Computed values

a-InGaZnO₄, O atom (bonded to 1 Ga and 2 Zn; 2.55 Å from the defect) at interstitial H (charge -1; as H on metal; nearest metals In at 1.9 Å, Ga at 2.0 Å, Zn at 2.6 Å, Ga at 3.1 Å and Zn at 3.4 Å) / HSE06 on r²SCAN geometries (remark: such values missed their lab check; a learned potential made the glass; usually not the lowest form at this charge) / ¹⁷O quadrupolar coupling constant C_Q: 2.83 MHz